First-principles data

crystal	symmetry	method	EFG Vzz (I) [×10²¹ V/m²]	asymmetry parameter of the electric field gradient at I	abs(CQ) for I [MHz]	highest I NQR frequency [MHz]
ordered CsI₀.₂₅Br₀.₇₅	Cmmm, no. 65	r2SCAN+rVV10	0.78	0.83	13.0	3.54